Relaxed structures from a DFT study of Si substituting for Ti at the coincidence interface of C54 TiSi2(001) with N-terminated wurtzite AlN(000-1)

They can include metastable forms and reference structures, such as a clean host or a free molecule. Learned potentials proposed many of the starting structures, and made any amorphous part.

A periodic cell (Al36N36Si55Ti26), relaxed in r2SCAN with the first 30 atoms held:
153
Lattice="9.5153 0 0 4.7153 8.2648 0 1.3035 1.5472 25.1302" pbc="T T T"
N 5.257 5.02 20.749
N 11.582 5.033 20.733
N 3.676 2.253 20.753
N 8.428 5.037 20.828
N 9.986 7.765 20.846
N 6.824 7.767 20.883
N 6.841 2.275 20.965
N 10.032 2.282 20.958
N 13.161 7.754 20.977
Al 5.184 3.232 21.401
Al 11.701 3.245 21.384
Al 13.188 5.826 21.388
Al 6.824 5.908 21.403
Al 10.04 5.924 21.361
Al 8.422 8.72 21.412
Al 8.44 3.239 21.493
Al 11.546 8.679 21.51
Al 14.779 8.69 21.547
Si 3.765 4.089 23.588
Si 6.241 5.48 23.874
Si 10.752 5.456 23.879
Si 8.463 9.466 23.87
Ti 6.246 2.646 23.952
Ti 10.914 2.659 24.007
Si 8.569 3.918 23.984
Ti 8.534 6.824 24.014
Ti 13.298 6.858 23.999
Si 6.066 8.249 24.015
Si 11.073 8.272 23.987
Si 13.356 9.537 24.123
Ti 10.848 3.202 0.842
Si 3.65 1.812 0.899
Si 3.741 4.602 0.948
Ti 8.43 7.335 0.941
Si 1.4 0.472 0.952
Si 6.109 0.462 1.001
Si 8.45 1.808 1.002
Ti 6.081 3.21 0.953
Si 8.501 4.604 0.96
Si 6.017 5.949 0.984
Si 10.796 5.944 0.996
Ti 13.205 7.333 1.092
Si 3.762 0.492 3.078
Si 8.505 0.492 3.149
Si 1.298 1.836 3.065
Si 6.058 1.823 3.117
Ti 3.718 3.196 3.09
Ti 8.458 3.224 3.111
Si 6.113 4.606 3.112
Si 10.882 4.566 3.072
Si 3.665 5.909 3.148
Si 8.41 5.959 3.102
Ti 10.827 7.335 3.133
Ti 6.06 7.353 3.108
Ti 2.533 1.16 5.22
Si 9.696 2.54 5.219
Si 2.489 3.879 5.222
Si 7.253 3.919 5.236
Ti 9.658 5.29 5.214
Si 7.302 6.701 5.242
Si 12.06 6.677 5.246
Si 4.851 8.028 5.248
Si 9.587 8.049 5.248
Ti 7.292 1.164 5.254
Si 4.938 2.551 5.253
Ti 4.898 5.288 5.263
Si 7.271 2.569 7.341
Si 9.679 3.919 7.344
Si 9.659 6.686 7.342
Ti 4.907 1.168 7.439
Ti 9.698 1.159 7.376
Si 2.595 2.563 7.368
Si 4.852 3.877 7.388
Ti 7.25 5.325 7.392
Ti 12.09 5.271 7.356
Si 4.908 6.733 7.403
Si 7.233 8.041 7.385
Si 12.025 8.027 7.397
Si 8.406 1.914 9.362
Si 10.878 5.973 9.362
Ti 10.784 3.161 9.513
Ti 6.192 3.432 9.511
Si 8.588 4.662 9.452
Si 10.832 8.562 9.505
Si 3.618 1.968 9.648
Si 3.852 4.616 9.616
Si 6.021 6.116 9.551
Ti 8.439 7.333 9.577
Si 6.073 8.64 9.568
Ti 13.137 7.419 9.7
Si 9.602 0.863 11.542
Ti 8.407 3.186 11.535
Si 7.293 5.541 11.517
Ti 9.844 5.738 11.534
Si 8.934 8.749 11.628
Si 7.136 0.731 11.703
Si 5.492 2.563 11.704
Si 12.579 5.755 11.654
Si 11.374 3.668 11.803
N 6.79 5.902 13.332
N 5.233 8.687 13.338
N 5.276 3.087 13.449
N 3.65 5.887 13.42
N 8.427 8.688 13.404
N 2.09 3.17 13.53
N 11.632 8.626 13.511
N 8.425 3.146 13.627
N 9.967 5.961 13.623
Al 5.246 4.969 13.93
Al 6.812 7.738 13.882
Al 3.666 2.235 14.029
Al 9.998 2.231 14.039
Al 8.402 4.986 14.003
Al 13.215 7.716 14.002
Al 6.897 2.209 14.094
Al 11.543 5.039 14.069
Al 10.018 7.753 14.063
N 6.816 7.757 15.825
N 3.674 2.242 15.916
N 10.03 2.221 15.935
N 5.249 4.985 15.853
N 8.392 5.003 15.93
N 13.191 7.75 15.902
N 10.002 7.791 15.947
N 6.847 2.223 15.967
N 11.597 5.004 15.954
Al 6.826 5.93 16.449
Al 2.081 3.159 16.483
Al 5.269 3.157 16.477
Al 8.435 3.164 16.487
Al 3.677 5.922 16.47
Al 9.98 5.933 16.451
Al 5.247 8.666 16.504
Al 8.391 8.668 16.473
Al 11.599 8.669 16.526
N 6.832 5.947 18.348
N 9.995 5.941 18.349
N 5.277 3.169 18.366
N 8.439 3.166 18.412
N 11.595 3.166 18.369
N 13.19 5.947 18.358
N 8.394 8.671 18.364
N 11.599 8.682 18.434
N 14.75 8.682 18.419
Al 3.677 2.249 18.895
Al 5.258 5.014 18.894
Al 8.421 5.02 18.922
Al 11.588 5.02 18.866
Al 9.99 7.762 18.942
Al 6.855 2.26 19
Al 10.027 2.258 19.005
Al 6.822 7.762 18.979
Al 13.177 7.756 19.022

A periodic cell (Al36N36Si55Ti26), relaxed in r2SCAN with the first 30 atoms held:
153
Lattice="9.5153 0 0 4.7153 8.2648 0 1.3035 1.5472 25.1302" pbc="T T T"
N 5.257 5.02 20.749
N 11.582 5.033 20.733
N 3.676 2.253 20.753
N 8.428 5.037 20.828
N 9.986 7.765 20.846
N 6.824 7.767 20.883
N 6.841 2.275 20.965
N 10.032 2.282 20.958
N 13.161 7.754 20.977
Al 5.184 3.232 21.401
Al 11.701 3.245 21.384
Al 13.188 5.826 21.388
Al 6.824 5.908 21.403
Al 10.04 5.924 21.361
Al 8.422 8.72 21.412
Al 8.44 3.239 21.493
Al 11.546 8.679 21.51
Al 14.779 8.69 21.547
Si 3.765 4.089 23.588
Si 6.241 5.48 23.874
Si 10.752 5.456 23.879
Si 8.463 9.466 23.87
Ti 6.246 2.646 23.952
Ti 10.914 2.659 24.007
Si 8.569 3.918 23.984
Ti 8.534 6.824 24.014
Ti 13.298 6.858 23.999
Si 6.066 8.249 24.015
Si 11.073 8.272 23.987
Si 13.356 9.537 24.123
Ti 10.824 3.167 0.846
Si 3.627 1.774 0.895
Ti 6.057 3.173 0.948
Si 3.718 4.562 0.948
Ti 8.406 7.297 0.941
Si 1.38 0.436 0.954
Si 6.083 0.422 0.999
Si 8.427 1.771 0.999
Si 8.477 4.566 0.962
Si 5.997 5.91 0.981
Si 10.771 5.905 0.995
Ti 13.181 7.294 1.092
Si 3.722 0.446 3.081
Si 8.473 0.446 3.147
Si 1.261 1.788 3.072
Si 6.015 1.779 3.099
Ti 3.671 3.155 3.087
Ti 8.423 3.175 3.11
Si 10.839 4.524 3.086
Si 6.075 4.556 3.104
Si 3.627 5.863 3.142
Si 8.379 5.912 3.1
Ti 6.021 7.304 3.106
Ti 10.795 7.288 3.129
Ti 2.483 1.093 5.234
Ti 7.233 1.092 5.232
Si 4.887 2.503 5.228
Si 9.641 2.463 5.223
Si 2.437 3.83 5.243
Si 7.197 3.838 5.229
Ti 4.848 5.219 5.249
Ti 9.599 5.217 5.23
Si 7.248 6.619 5.233
Si 9.54 7.963 5.223
Si 12.013 6.592 5.261
Si 4.798 7.947 5.251
Ti 4.791 1.102 7.34
Si 9.604 3.817 7.332
Si 11.942 7.958 7.347
Ti 9.627 1.064 7.388
Si 2.512 2.502 7.377
Si 7.204 2.464 7.353
Si 4.769 3.809 7.379
Ti 7.177 5.227 7.371
Ti 11.979 5.208 7.447
Si 4.841 6.615 7.395
Si 9.572 6.617 7.383
Si 7.164 7.922 7.388
Si 10.717 8.682 9.347
Si 8.471 4.489 9.36
Si 8.296 1.722 9.452
Ti 10.685 2.976 9.518
Ti 6.099 3.248 9.512
Si 10.763 6.087 9.512
Si 3.502 1.742 9.586
Si 6.002 6.017 9.554
Ti 13.151 7.314 9.58
Si 6.05 8.544 9.555
Si 3.726 4.386 9.684
Ti 8.452 7.239 9.684
Si 9.596 0.842 11.531
Ti 8.453 3.177 11.53
Si 7.298 5.541 11.516
Ti 11.76 8.894 11.518
Si 12.688 5.893 11.65
Si 9.046 8.9 11.645
Si 11.418 3.785 11.723
Si 9.755 5.629 11.703
Si 5.55 2.682 11.806
N 6.857 5.929 13.329
N 5.294 8.727 13.345
N 3.682 5.949 13.423
N 8.451 8.746 13.411
N 5.277 3.187 13.521
N 2.103 3.261 13.466
N 9.975 5.99 13.523
N 8.478 3.198 13.621
N 11.646 8.646 13.598
Al 6.86 7.786 13.88
Al 6.929 2.224 14.045
Al 3.673 2.299 14.021
Al 10.043 2.272 14.023
Al 5.279 5.034 13.959
Al 10.04 7.811 14.048
Al 13.24 7.794 14.006
Al 8.418 5.006 14.058
Al 11.591 5.087 14.072
N 6.841 7.782 15.827
N 3.68 2.28 15.91
N 6.871 2.263 15.95
N 10.059 2.254 15.925
N 5.272 5.036 15.871
N 8.423 5.038 15.947
N 11.607 5.049 15.944
N 10.005 7.795 15.941
N 13.226 7.781 15.914
Al 2.097 3.191 16.488
Al 5.292 3.188 16.46
Al 8.454 3.181 16.484
Al 3.698 5.965 16.478
Al 6.846 5.968 16.467
Al 9.999 5.968 16.488
Al 5.274 8.696 16.502
Al 8.408 8.697 16.466
Al 11.616 8.699 16.488
N 5.287 3.186 18.357
N 8.452 3.181 18.41
N 11.605 3.187 18.369
N 6.845 5.964 18.358
N 10.007 5.956 18.367
N 13.198 5.964 18.363
N 8.405 8.69 18.36
N 11.607 8.699 18.417
N 14.765 8.702 18.42
Al 3.689 2.266 18.892
Al 5.267 5.027 18.893
Al 8.43 5.03 18.929
Al 11.601 5.035 18.875
Al 10.002 7.783 18.941
Al 6.862 2.271 18.991
Al 10.037 2.273 19.006
Al 6.833 7.78 18.981
Al 13.184 7.776 19.015

A periodic cell (Al36N36Si55Ti26), relaxed in r2SCAN with the first 30 atoms held:
153
Lattice="9.5153 0 0 4.7153 8.2648 0 1.3035 1.5472 25.1302" pbc="T T T"
N 5.257 5.02 20.749
N 11.582 5.033 20.733
N 3.676 2.253 20.753
N 8.428 5.037 20.828
N 9.986 7.765 20.846
N 6.824 7.767 20.883
N 6.841 2.275 20.965
N 10.032 2.282 20.958
N 13.161 7.754 20.977
Al 5.184 3.232 21.401
Al 11.701 3.245 21.384
Al 13.188 5.826 21.388
Al 6.824 5.908 21.403
Al 10.04 5.924 21.361
Al 8.422 8.72 21.412
Al 8.44 3.239 21.493
Al 11.546 8.679 21.51
Al 14.779 8.69 21.547
Si 3.765 4.089 23.588
Si 6.241 5.48 23.874
Si 10.752 5.456 23.879
Si 8.463 9.466 23.87
Ti 6.246 2.646 23.952
Ti 10.914 2.659 24.007
Si 8.569 3.918 23.984
Ti 8.534 6.824 24.014
Ti 13.298 6.858 23.999
Si 6.066 8.249 24.015
Si 11.073 8.272 23.987
Si 13.356 9.537 24.123
Ti 10.836 3.18 0.844
Si 3.639 1.789 0.894
Si 3.729 4.579 0.944
Ti 8.419 7.312 0.94
Si 1.389 0.449 0.953
Si 6.094 0.441 0.995
Si 8.439 1.786 1.001
Ti 6.069 3.19 0.95
Si 8.489 4.58 0.962
Si 6.008 5.928 0.983
Si 10.783 5.918 0.991
Ti 13.192 7.309 1.09
Si 3.743 0.466 3.08
Si 8.495 0.462 3.145
Si 1.285 1.804 3.072
Si 6.039 1.794 3.1
Ti 3.698 3.171 3.079
Ti 8.444 3.195 3.112
Si 10.865 4.542 3.074
Si 6.096 4.579 3.111
Si 3.654 5.879 3.146
Si 8.398 5.932 3.1
Ti 6.046 7.324 3.108
Ti 10.817 7.307 3.116
Ti 2.512 1.125 5.242
Ti 7.264 1.13 5.233
Si 4.92 2.529 5.223
Si 9.681 2.495 5.228
Si 2.464 3.84 5.22
Si 7.22 3.87 5.24
Ti 9.633 5.235 5.218
Si 7.277 6.648 5.235
Si 12.032 6.635 5.233
Si 4.83 7.98 5.244
Si 9.575 7.985 5.213
Ti 4.877 5.237 5.27
Ti 4.826 1.122 7.338
Si 9.626 6.622 7.349
Si 11.992 8.002 7.347
Ti 9.659 1.093 7.373
Si 7.251 2.521 7.366
Si 2.537 2.553 7.407
Si 4.837 3.806 7.421
Si 9.646 3.842 7.369
Ti 12.065 5.239 7.358
Ti 7.237 5.27 7.382
Si 4.885 6.665 7.397
Si 7.209 7.965 7.386
Si 10.741 8.71 9.336
Si 8.339 1.797 9.402
Si 8.548 4.543 9.421
Si 10.852 5.909 9.372
Si 3.526 1.724 9.583
Si 3.843 4.624 9.619
Si 6.028 6.006 9.57
Ti 8.432 7.229 9.606
Ti 13.175 7.389 9.598
Si 6.058 8.613 9.567
Ti 10.697 3.092 9.682
Ti 6.201 3.257 9.671
Ti 6.992 0.754 11.494
Si 9.565 0.844 11.523
Si 7.324 5.531 11.536
Ti 9.891 5.545 11.537
Si 8.422 3.166 11.63
Si 4.887 2.837 11.734
Si 12.545 5.948 11.678
Si 9.049 8.698 11.66
Si 2.513 3.516 11.756
N 6.818 5.896 13.324
N 5.261 8.759 13.315
N 3.665 5.981 13.442
N 8.433 8.677 13.43
N 5.258 3.153 13.528
N 8.444 3.182 13.531
N 2.128 3.213 13.552
N 9.996 5.929 13.611
N 11.613 8.726 13.568
Al 6.825 7.764 13.876
Al 10.047 2.291 14.029
Al 5.236 5.02 13.961
Al 8.422 5.021 14.041
Al 10.051 7.762 14.036
Al 13.197 7.824 13.993
Al 3.674 2.232 14.078
Al 6.869 2.263 14.088
Al 11.588 5.056 14.076
N 6.813 7.77 15.823
N 10.028 2.257 15.924
N 5.252 5.024 15.878
N 8.398 5.011 15.941
N 10.004 7.789 15.944
N 13.2 7.789 15.906
N 3.68 2.244 15.956
N 6.862 2.273 15.97
N 11.614 5.026 15.965
Al 2.091 3.18 16.488
Al 5.274 3.186 16.48
Al 8.44 3.18 16.518
Al 9.997 5.949 16.457
Al 3.683 5.964 16.474
Al 6.827 5.952 16.462
Al 5.251 8.693 16.501
Al 8.401 8.667 16.474
Al 11.599 8.698 16.497
N 5.279 3.183 18.371
N 8.445 3.177 18.428
N 11.596 3.177 18.374
N 9.999 5.948 18.354
N 6.838 5.958 18.357
N 13.193 5.966 18.365
N 8.397 8.674 18.369
N 11.599 8.698 18.424
N 14.756 8.699 18.419
Al 3.681 2.255 18.889
Al 5.259 5.027 18.893
Al 8.426 5.032 18.928
Al 11.594 5.03 18.866
Al 9.995 7.771 18.937
Al 6.853 2.268 18.999
Al 10.034 2.268 19.01
Al 6.825 7.773 18.98
Al 13.177 7.773 19.016

A periodic cell (Al36N36Si55Ti26), relaxed in r2SCAN with the first 30 atoms held:
153
Lattice="9.5153 0 0 4.7153 8.2648 0 1.3035 1.5472 25.1302" pbc="T T T"
N 5.257 5.02 20.749
N 11.582 5.033 20.733
N 3.676 2.253 20.753
N 8.428 5.037 20.828
N 9.986 7.765 20.846
N 6.824 7.767 20.883
N 6.841 2.275 20.965
N 10.032 2.282 20.958
N 13.161 7.754 20.977
Al 5.184 3.232 21.401
Al 11.701 3.245 21.384
Al 13.188 5.826 21.388
Al 6.824 5.908 21.403
Al 10.04 5.924 21.361
Al 8.422 8.72 21.412
Al 8.44 3.239 21.493
Al 11.546 8.679 21.51
Al 14.779 8.69 21.547
Si 3.765 4.089 23.588
Si 6.241 5.48 23.874
Si 10.752 5.456 23.879
Si 8.463 9.466 23.87
Ti 6.246 2.646 23.952
Ti 10.914 2.659 24.007
Si 8.569 3.918 23.984
Ti 8.534 6.824 24.014
Ti 13.298 6.858 23.999
Si 6.066 8.249 24.015
Si 11.073 8.272 23.987
Si 13.356 9.537 24.123
Ti 10.865 3.233 0.829
Si 1.419 0.5 0.936
Si 3.666 1.842 0.878
Ti 6.102 3.246 0.939
Si 3.76 4.632 0.928
Si 8.52 4.636 0.95
Ti 8.447 7.364 0.924
Si 6.119 0.49 0.983
Si 8.472 1.842 0.989
Si 6.033 5.986 0.974
Si 10.809 5.972 0.987
Ti 13.221 7.364 1.079
Si 3.805 0.525 3.037
Si 1.321 1.878 3.043
Si 8.541 0.527 3.122
Si 6.097 1.86 3.073
Ti 3.738 3.242 3.051
Ti 8.484 3.261 3.089
Si 6.149 4.645 3.088
Si 10.898 4.606 3.057
Si 3.692 5.949 3.123
Si 8.445 5.994 3.092
Ti 6.095 7.39 3.094
Ti 10.867 7.368 3.11
Ti 2.592 1.227 5.159
Ti 7.344 1.246 5.205
Si 4.965 2.63 5.153
Si 9.758 2.633 5.194
Si 2.551 3.974 5.205
Si 7.309 3.992 5.224
Ti 9.704 5.345 5.214
Ti 4.941 5.368 5.22
Si 12.089 6.714 5.244
Si 7.356 6.751 5.22
Si 4.9 8.092 5.21
Si 9.646 8.085 5.183
Ti 4.902 1.285 7.235
Si 2.361 2.636 7.229
Si 5.156 3.965 7.232
Ti 9.67 1.197 7.326
Si 7.416 2.637 7.346
Si 5.016 6.783 7.339
Si 12.045 8.118 7.298
Si 9.764 3.961 7.404
Ti 12.167 5.349 7.437
Ti 7.382 5.382 7.399
Si 9.694 6.758 7.358
Si 7.31 8.167 7.37
Si 3.813 2.897 9.002
Si 6.049 0.679 9.251
Si 10.904 6.374 9.438
Si 8.374 1.86 9.473
Si 8.726 4.68 9.497
Si 6.173 6.164 9.53
Ti 13.297 7.517 9.469
Si 6.038 8.613 9.475
Ti 6.28 3.482 9.585
Ti 8.502 7.429 9.603
Si 4.104 5.036 9.87
Si 2.762 1.7 10.657
Ti 11.633 8.649 11.482
Ti 8.425 3.191 11.632
Si 7.325 5.563 11.583
Ti 9.891 5.662 11.6
Si 9.524 0.817 11.66
Si 12.479 5.966 11.7
Si 5.542 2.59 11.775
Si 11.051 3.274 11.841
Si 9.042 8.69 11.819
N 3.612 5.859 13.445
N 6.776 5.889 13.368
N 5.218 8.636 13.422
N 5.228 3.091 13.503
N 8.438 8.629 13.539
N 2.032 3.116 13.589
N 11.589 8.585 13.649
N 8.38 3.122 13.683
N 9.957 5.88 13.672
Al 5.214 4.956 13.956
Al 6.799 7.715 13.958
Al 13.163 7.699 14.047
Al 6.851 2.139 14.099
Al 3.635 2.206 14.075
Al 9.947 2.186 14.108
Al 8.378 4.955 14.062
Al 11.54 4.972 14.103
Al 10.035 7.687 14.139
N 5.232 4.972 15.881
N 6.798 7.731 15.883
N 3.653 2.219 15.958
N 6.82 2.204 15.995
N 9.996 2.192 15.991
N 8.369 4.977 15.978
N 11.587 4.968 15.988
N 9.98 7.736 16.02
N 13.182 7.717 15.954
Al 5.254 3.139 16.491
Al 8.4 3.135 16.513
Al 11.575 3.127 16.51
Al 3.662 5.899 16.497
Al 6.805 5.908 16.484
Al 9.968 5.894 16.487
Al 5.226 8.635 16.54
Al 8.381 8.639 16.499
Al 11.583 8.643 16.528
N 11.582 3.148 18.393
N 5.265 3.158 18.382
N 8.425 3.151 18.437
N 6.822 5.933 18.375
N 9.986 5.916 18.379
N 13.179 5.929 18.382
N 8.384 8.658 18.389
N 11.591 8.669 18.449
N 14.74 8.667 18.45
Al 3.669 2.236 18.896
Al 5.249 5.001 18.899
Al 8.411 5.004 18.929
Al 11.58 5.002 18.872
Al 9.984 7.747 18.938
Al 6.842 2.244 19
Al 10.015 2.244 19.009
Al 13.165 7.743 19.023
Al 6.814 7.751 18.985

A periodic cell (Al36N36Si55Ti26), relaxed in r2SCAN with the first 30 atoms held:
153
Lattice="9.5153 0 0 4.7153 8.2648 0 1.3035 1.5472 25.1302" pbc="T T T"
N 5.257 5.02 20.749
N 11.582 5.033 20.733
N 3.676 2.253 20.753
N 8.428 5.037 20.828
N 9.986 7.765 20.846
N 6.824 7.767 20.883
N 6.841 2.275 20.965
N 10.032 2.282 20.958
N 13.161 7.754 20.977
Al 5.184 3.232 21.401
Al 11.701 3.245 21.384
Al 13.188 5.826 21.388
Al 6.824 5.908 21.403
Al 10.04 5.924 21.361
Al 8.422 8.72 21.412
Al 8.44 3.239 21.493
Al 11.546 8.679 21.51
Al 14.779 8.69 21.547
Si 3.765 4.089 23.588
Si 6.241 5.48 23.874
Si 10.752 5.456 23.879
Si 8.463 9.466 23.87
Ti 6.246 2.646 23.952
Ti 10.914 2.659 24.007
Si 8.569 3.918 23.984
Ti 8.534 6.824 24.014
Ti 13.298 6.858 23.999
Si 6.066 8.249 24.015
Si 11.073 8.272 23.987
Si 13.356 9.537 24.123
Ti 10.803 3.133 0.833
Si 1.364 0.399 0.945
Si 3.606 1.742 0.871
Ti 6.035 3.137 0.937
Si 3.698 4.532 0.929
Ti 8.387 7.262 0.928
Si 6.065 0.389 0.991
Si 8.407 1.734 0.99
Si 8.453 4.529 0.952
Si 5.973 5.876 0.968
Si 10.755 5.876 0.977
Ti 13.162 7.264 1.075
Si 1.221 1.746 3.048
Ti 3.648 3.104 3.049
Si 10.799 4.483 3.043
Si 3.693 0.401 3.055
Si 8.434 0.405 3.139
Si 5.998 1.733 3.085
Ti 8.395 3.134 3.089
Si 6.05 4.511 3.083
Si 3.579 5.824 3.1
Si 8.343 5.873 3.075
Ti 5.984 7.264 3.093
Ti 10.753 7.251 3.109
Si 2.411 3.745 5.145
Ti 2.437 1.004 5.189
Ti 7.185 1.031 5.234
Si 4.823 2.401 5.208
Si 9.583 2.38 5.212
Si 7.137 3.74 5.205
Ti 4.788 5.146 5.186
Ti 9.545 5.129 5.185
Si 7.197 6.549 5.195
Si 11.951 6.547 5.198
Si 4.74 7.89 5.234
Si 9.511 7.919 5.226
Si 2.219 2.401 7.22
Si 5.022 3.733 7.235
Ti 11.983 5.082 7.241
Si 9.475 3.737 7.334
Ti 7.212 5.184 7.32
Si 9.558 6.517 7.29
Si 7.066 7.864 7.329
Ti 4.719 1.025 7.423
Ti 9.502 0.997 7.399
Si 7.126 2.417 7.415
Si 4.766 6.483 7.376
Si 11.909 7.877 7.363
Si 3.562 3.452 8.99
Si 10.828 5.696 9.26
Si 10.682 8.265 9.422
Si 8.163 1.692 9.499
Si 8.499 4.506 9.461
Si 6.023 6.025 9.457
Ti 8.292 7.107 9.47
Si 5.904 8.473 9.544
Ti 10.607 2.908 9.597
Ti 13.085 7.215 9.609
Si 3.267 1.323 9.849
Si 4.572 4.682 10.65
Ti 9.954 5.976 11.5
Si 9.563 0.808 11.589
Ti 8.467 3.183 11.622
Si 7.346 5.528 11.643
Ti 11.705 8.975 11.589
Si 9.123 8.651 11.672
Si 5.863 3.153 11.816
Si 11.374 3.766 11.786
Si 12.57 5.989 11.837
N 6.853 5.989 13.411
N 5.304 8.746 13.378
N 8.479 8.778 13.423
N 2.143 3.27 13.52
N 5.353 3.251 13.564
N 13.169 6.012 13.56
N 11.666 8.76 13.643
N 8.526 3.216 13.672
N 10.025 6.028 13.678
Al 6.885 7.829 13.928
Al 3.737 2.331 14.017
Al 5.277 5.102 14.035
Al 6.961 2.3 14.145
Al 10.087 2.289 14.074
Al 8.48 5.062 14.052
Al 10.08 7.84 14.078
Al 13.235 7.857 14.077
Al 11.573 5.104 14.15
N 3.715 2.307 15.919
N 5.28 5.074 15.933
N 6.857 7.821 15.865
N 6.892 2.306 16.02
N 10.081 2.276 15.966
N 8.43 5.059 15.972
N 11.628 5.055 16.018
N 10.031 7.846 15.985
N 13.233 7.824 15.97
Al 2.127 3.207 16.512
Al 5.305 3.224 16.494
Al 8.481 3.221 16.516
Al 3.703 5.996 16.511
Al 6.867 5.995 16.485
Al 10.01 5.997 16.479
Al 5.29 8.723 16.54
Al 8.432 8.73 16.485
Al 11.626 8.737 16.535
N 5.293 3.203 18.384
N 8.467 3.199 18.437
N 11.619 3.195 18.392
N 6.856 5.983 18.378
N 10.013 5.976 18.374
N 13.205 5.986 18.393
N 8.414 8.709 18.379
N 14.774 8.718 18.448
N 11.616 8.72 18.453
Al 3.699 2.278 18.9
Al 5.275 5.047 18.896
Al 11.604 5.05 18.869
Al 8.441 5.05 18.929
Al 10.008 7.795 18.941
Al 6.872 2.291 18.998
Al 10.05 2.287 19.014
Al 6.844 7.794 18.986
Al 13.191 7.792 19.027

A periodic cell (Al36N36Si55Ti26), relaxed in r2SCAN with the first 30 atoms held:
153
Lattice="9.5153 0 0 4.7153 8.2648 0 1.3035 1.5472 25.1302" pbc="T T T"
N 5.257 5.02 20.749
N 11.582 5.033 20.733
N 3.676 2.253 20.753
N 8.428 5.037 20.828
N 9.986 7.765 20.846
N 6.824 7.767 20.883
N 6.841 2.275 20.965
N 10.032 2.282 20.958
N 13.161 7.754 20.977
Al 5.184 3.232 21.401
Al 11.701 3.245 21.384
Al 13.188 5.826 21.388
Al 6.824 5.908 21.403
Al 10.04 5.924 21.361
Al 8.422 8.72 21.412
Al 8.44 3.239 21.493
Al 11.546 8.679 21.51
Al 14.779 8.69 21.547
Si 3.765 4.089 23.588
Si 6.241 5.48 23.874
Si 10.752 5.456 23.879
Si 8.463 9.466 23.87
Ti 6.246 2.646 23.952
Ti 10.914 2.659 24.007
Si 8.569 3.918 23.984
Ti 8.534 6.824 24.014
Ti 13.298 6.858 23.999
Si 6.066 8.249 24.015
Si 11.073 8.272 23.987
Si 13.356 9.537 24.123
Ti 10.848 3.212 0.839
Si 1.402 0.483 0.946
Si 3.648 1.826 0.88
Ti 6.085 3.226 0.936
Si 3.742 4.609 0.931
Ti 8.434 7.346 0.932
Si 6.104 0.477 0.981
Si 8.454 1.826 0.992
Si 8.504 4.612 0.957
Si 6.024 5.963 0.974
Si 10.798 5.951 0.982
Ti 13.208 7.346 1.08
Si 3.753 0.516 3.054
Si 8.508 0.507 3.118
Si 1.298 1.847 3.066
Si 6.044 1.841 3.075
Ti 3.708 3.22 3.061
Ti 8.458 3.234 3.109
Si 6.118 4.619 3.09
Si 10.867 4.587 3.064
Si 3.669 5.921 3.118
Si 8.415 5.971 3.094
Ti 6.059 7.364 3.094
Ti 10.828 7.35 3.088
Ti 2.54 1.182 5.22
Ti 7.294 1.216 5.187
Si 4.946 2.625 5.188
Si 9.707 2.561 5.231
Si 2.484 3.923 5.194
Si 7.247 3.949 5.227
Ti 4.892 5.304 5.23
Ti 9.663 5.306 5.227
Si 7.295 6.707 5.235
Si 12.066 6.706 5.195
Si 9.586 8.034 5.17
Si 4.848 8.057 5.227
Ti 4.835 1.202 7.24
Si 11.838 8.098 7.216
Si 2.594 2.649 7.348
Si 7.273 2.575 7.34
Ti 12.071 5.344 7.334
Si 5.012 6.7 7.307
Ti 9.681 1.15 7.398
Si 4.845 3.889 7.401
Si 9.657 3.929 7.367
Ti 7.253 5.333 7.407
Si 9.662 6.708 7.364
Si 7.214 8.041 7.388
Si 13.226 7.471 9.189
Si 5.878 0.733 9.304
Si 3.503 1.698 9.446
Si 8.374 1.89 9.43
Si 10.914 6.044 9.412
Ti 10.792 3.125 9.537
Si 8.607 4.676 9.491
Ti 6.213 3.381 9.573
Si 6.108 6.08 9.585
Ti 8.496 7.339 9.599
Si 6.12 8.646 9.675
Si 3.773 4.032 10.378
Ti 11.716 8.377 11.339
Si 9.642 0.833 11.639
Ti 8.494 3.196 11.556
Si 7.317 5.535 11.593
Ti 9.902 5.751 11.622
Si 9.014 8.693 11.717
Si 5.303 2.601 11.763
Si 12.588 5.893 11.773
Si 11.347 3.671 11.883
N 6.788 5.886 13.375
N 5.271 8.682 13.405
N 5.272 3.08 13.52
N 3.657 5.877 13.525
N 11.619 8.629 13.544
N 8.429 8.653 13.47
N 8.419 3.114 13.623
N 2.09 3.158 13.586
N 9.963 5.915 13.701
Al 6.828 7.722 13.943
Al 5.245 4.955 13.991
Al 8.397 4.951 14.047
Al 13.189 7.745 14.017
Al 3.664 2.206 14.07
Al 6.891 2.156 14.095
Al 9.999 2.22 14.083
Al 11.554 5.023 14.133
Al 10.051 7.738 14.078
N 5.254 4.975 15.902
N 6.818 7.739 15.871
N 13.197 7.746 15.932
N 3.671 2.226 15.954
N 6.85 2.214 15.985
N 10.026 2.215 15.971
N 8.385 4.978 15.966
N 11.6 4.989 16.007
N 10.001 7.771 15.979
Al 2.082 3.145 16.512
Al 5.275 3.142 16.493
Al 8.427 3.146 16.515
Al 3.681 5.922 16.488
Al 6.827 5.916 16.482
Al 9.977 5.921 16.465
Al 8.399 8.65 16.493
Al 5.246 8.655 16.526
Al 11.599 8.657 16.529
N 5.278 3.16 18.382
N 8.438 3.157 18.435
N 11.595 3.156 18.393
N 6.834 5.94 18.374
N 9.992 5.932 18.366
N 13.191 5.944 18.377
N 8.395 8.663 18.384
N 11.6 8.676 18.446
N 14.751 8.677 18.439
Al 3.679 2.241 18.896
Al 5.258 5.007 18.895
Al 8.422 5.012 18.927
Al 11.588 5.015 18.864
Al 9.991 7.755 18.94
Al 6.853 2.25 19.003
Al 10.028 2.251 19.011
Al 6.823 7.757 18.983
Al 13.176 7.752 19.022
